Q: What does r2SCAN meta-GGA give for Zn4Pt3PdBa2 in P-4m2, tetragonal?
A: The nearest neighbours (Pd–Zn) is 2.57 Å, the nearest neighbours (Pt–Zn) is 2.57 Å and the nearest neighbours (Ba–Pd) is 3.39 Å.

Q: What does r2SCAN+rVV10 give for Cs2AsTe3 in P21/c, monoclinic?
A: The nearest neighbours (As–As) is 2.43 Å, the nearest neighbours (As–Te) is 2.57 Å, the nearest neighbours (Te–Te) is 2.77 Å and the nearest neighbours (Cs–Te) is 3.79 Å.

Task: estimate the r2SCAN meta-GGA result for AlPtGe in F-43m, cubic.
Answer: nearest neighbours (Pt–Al) 2.57 Å and nearest neighbours (Pt–Ge) 2.57 Å

Q: What does r2SCAN meta-GGA give for V3LaBa2O11 in P21/c, monoclinic?
A: The nearest neighbours (V–O) is 1.67 Å, the nearest neighbours (La–O) is 2.39 Å and the nearest neighbours (Ba–O) is 2.72 Å.

Task: estimate the r2SCAN meta-GGA result for Cu3CoLa2Ge4 in P-4m2, tetragonal.
Answer: nearest neighbours (Cu–Ge) 2.46 Å, nearest neighbours (Co–Ge) 2.47 Å and nearest neighbours (La–Ge) 3.23 Å

Task: estimate the r2SCAN meta-GGA result for Ga9Ru3Dy2 in Cmcm, orthorhombic.
Answer: nearest neighbours (Ru–Ga) 2.53 Å and nearest neighbours (Dy–Ga) 3.01 Å

Q: What does r2SCAN+rVV10 give for (NH4)2HgCl4·H2O in Pbam, orthorhombic?
A: The nearest neighbours (H–O) is 0.98 Å, the nearest neighbours (N–H) is 1.02 Å, the nearest neighbours (H–Cl) is 2.16 Å and the nearest neighbours (Hg–Cl) is 2.42 Å.

Task: estimate the r2SCAN meta-GGA result for dysprosium trihydride in P-3c1, trigonal.
Answer: nearest neighbours (H–H) 2.12 Å and nearest neighbours (Dy–H) 2.13 Å

Task: estimate the r2SCAN+rVV10 result for C15H13Cl3N4O3S in P-1, triclinic.
Answer: nearest neighbours (H–N) 1.01 Å, nearest neighbours (C–H) 1.08 Å, nearest neighbours (C–O) 1.23 Å, nearest neighbours (C–N) 1.32 Å, nearest neighbours (C–C) 1.38 Å and nearest neighbours (C–S) 1.65 Å

Task: estimate the r2SCAN meta-GGA result for Mn2BaP2 in I4/mmm, tetragonal.
Answer: nearest neighbours (Mn–P) 2.44 Å and nearest neighbours (Ba–P) 3.43 Å

Q: What does r2SCAN+U give for FeAgK2F6 in Fm-3m, cubic?
A: The nearest neighbours (Fe–F) is 1.93 Å, the nearest neighbours (Ag–F) is 2.35 Å and the nearest neighbours (K–F) is 3.04 Å.

Task: estimate the r2SCAN meta-GGA result for ordered Ag3In0.2Ga0.8 in P4/mmm, tetragonal.
Answer: nearest neighbours (Ag–Ga) 2.88 Å and nearest neighbours (Ag–In) 2.90 Å